Task: estimate the r²SCAN+rVV10 result for hexafluorobutadiene adsorbed on bare W(110) (coverage 0.88 per nm², intact) (remark: at best metastable, as a reacted form is lower in r2SCAN+rVV10).
Answer: shortest F-W bond length between adsorbate and surface 2.24 Å, shortest C-W bond length between adsorbate and surface 2.19 Å, largest adsorption-induced change in C-F bond length 0.193 Å and largest adsorption-induced change in C-C bond length 0.180 Å